First-principles data

r2SCAN+rVV10 run on amorphous As22Te50S22Se6 (remark: a learned potential made the glass) finished: dens. = 4.791 g/cm3, modulus of elasticity = 18.1 GPa, average coordination number = 2.29, mean bond distance = 2.555 Å, formation energy E_f = 0.0461 eV/atom
r2SCAN run on amorphous Al0.71La0.15Ba0.14O0.838N0.394 (remark: a learned potential made the glass) finished: static relative permittivity = 12.3
r2SCAN+rVV10 run on amorphous Si65C35 (2.462 g/cc) (remark: a learned potential made the glass) finished: modulus of elasticity = 170 GPa, mean bond distance = 2.067 Å, formation energy E_f = 0.272 eV/atom, pressure (p) = -5.9 GPa
r2SCAN+rVV10 run on amorphous 53TiO2–38.9BaO–8.1Nb2O5 (mol%) (remark: a learned potential made the glass) finished: dens. = 4.648 g/cm3, modulus of elasticity = 70.8 GPa, average cation coordination = 6.32, mean bond distance = 2.328 Å, formation energy E_f = -3.30 eV/atom